Simulation summary

## BaBiN3 (space group Pm-3m, no. 221)
DFT (LDA) results
density of states within about 0.4 eV of the Fermi level: 1.032 states/eV per atom

## AgAuCu4 (space group Amm2), 1 + 1 superlattice
DFT-HSE06 results
density of states within about 0.4 eV of the Fermi level: 0.229 states/eV per atom

## NbMoB4 (space group P6/mmm, no. 191), 2/2 SL
mTASK results
density of states within about 0.4 eV of the Fermi level: 0.379 states/eV per atom

## Nb2Ir2SiGe (space group P-6m2, no. 187)
r2SCAN+SOC results
density of states within about 0.4 eV of the Fermi level: 0.315 states/eV per atom

## Zr2InAl (space group Cmmm)
DFT-PBEsol results
density of states within about 0.4 eV of the Fermi level: 0.714 states/eV per atom

## TaMnO2F4 (space group P4/mmm, no. 123), 2/2 SL
DFT-PBEsol results
remark: not the ground state
density of states within about 0.4 eV of the Fermi level: 0.248 states/eV per atom
spin polarisation near the Fermi level: 66.27 %
largest spin moment on one atom: 3.319 μB

## Sc2C (space group P-3m1)
DFT-PBEsol results
density of states within about 0.4 eV of the Fermi level: 0.826 states/eV per atom

## YInAl2 (space group P4/mmm, no. 123)
DFT-HSE06 results
density of states within about 0.4 eV of the Fermi level: 0.318 states/eV per atom

## Hf3GeN (space group Cmcm, no. 63)
DFT-r2SCAN results
density of states within about 0.4 eV of the Fermi level: 0.382 states/eV per atom

## MgZnSi (space group P4_2/mmc, no. 131), 1/1 SL
DFT-HSE06 results
density of states within about 0.4 eV of the Fermi level: 0.130 states/eV per atom

## InSnCu2 (space group P-6m2), 3 + 3 superlattice
DFT-PBEsol results
density of states within about 0.4 eV of the Fermi level: 0.364 states/eV per atom

## WPtAl (space group P4/nmm, no. 129)
MS2 results
density of states within about 0.4 eV of the Fermi level: 0.438 states/eV per atom

## TiNbCoNiCu2 (space group P-3m1, no. 164), 2/2 SL
DFT-r2SCAN results
density of states within about 0.4 eV of the Fermi level: 0.842 states/eV per atom

## W4Ir2PtAg (space group Pmm2, no. 25)
DFT-r2SCAN results
density of states within about 0.4 eV of the Fermi level: 0.510 states/eV per atom

## Nb2NiPt (space group P2/m), 2 + 2 superlattice
DFT-PBEsol results
density of states within about 0.4 eV of the Fermi level: 0.910 states/eV per atom

## Pd2Pt2SiGe (space group P3m1, no. 156), 1/1 SL
DFT-r2SCAN results
density of states within about 0.4 eV of the Fermi level: 0.296 states/eV per atom